First-principles data

We ran SCAN+rVV10 on monoclinic InGaO3 (space group C2/c, No. 15) (remark: doubtful: it includes the strain energy of another functional's geometry) and found that its energy of formation is -2.02 eV/atom.
When FeCo3Pt (space group P21/m) is calculated with mBEEF (remark: doubtful: it includes the strain energy of another functional's geometry), the energy of formation is -0.15 eV/atom.